Computed values

## solid Ti(C5Me5)(C6H13N2)(Me)2 (C6H13N2 has SMILES CCN=C(C)[N-]CC), molecular crystal, space group P212121, 4 formula units per primitive cell, hypothetical packing copied from the Hf analogue
rev-vdW-DF2 results
Ti-N bond length (avg.): 2.142 Å
Ti-C bond length (avg.): 2.322 Å
nearest H–H distance between neighbouring molecules: 2.17 Å
shortest C···H contact between neighbouring molecules: 2.81 Å
nearest C–C distance between neighbouring molecules: 3.65 Å

## solid Ti(C9H18N2O)2 (C9H18N2O has SMILES CC1(C)C[N-]CCOCC[N-]C1), molecular crystal, space group P21/c, 4 formula units per primitive cell, hypothetical packing copied from the Zr analogue
rev-vdW-DF2 results
Ti-N bond length (avg.): 1.965 Å
Ti-O bond length (avg.): 2.521 Å
nearest H–H distance between neighbouring molecules: 2.05 Å
shortest C···H contact between neighbouring molecules: 2.78 Å
shortest O···H contact between neighbouring molecules: 2.59 Å